Calculated properties

amorphous InGaZnO4 of low density (5.24 g/cm³), In atom (bonded to 5 O; 2.57 Å from the defect) at interstitial H (charge +1; as a hydroxyl; nearest metals Zn at 2.4 Å, In at 2.6 Å, Zn at 2.6 Å, Zn at 2.8 Å and In at 2.9 Å)
functional: r2SCAN
remark: not checked against measurements; a learned potential made the glass; without the cell's charged background, about 0.2 eV higher per unit of positive charge; with the core hole its sign may differ
initial-state In 1s core-level shift (CLS) from the mean In binding energy in the defect-free film: 0.11 eV
defect-induced initial-state shift in the In 1s binding energy of the same atom: 0.63 eV